Calculated properties

Ga3InNAs3 (Pm, monoclinic), (010) biaxial strain, ε = +3% by HSEsol -> computed Eg 0.00 eV